Calculations on the band of the O-C stretch of CH3 bonded to O (the 3rd highest in wavenumber of 3 such; one mode per cell) at the reacting site before the step O-Hf(OMe)3* + H2O → O-Hf(OH)(OMe)2* + MeOH (earlier: Hf(OMe)4 monomer binds at O-H and loses OMe as MeOH) on (101) surface of α-cristobalite SiO2 with 4.9 Q³ silanols/nm² (in-plane cell area of 1.6 nm²) with r2SCAN+rVV10 (remark: such values missed their lab check in r2SCAN+rVV10) yield a harmonic frequency of 1066 1/cm and a harmonic vibrational frequency upon H-to-D isotopic substitution of 1047 1/cm.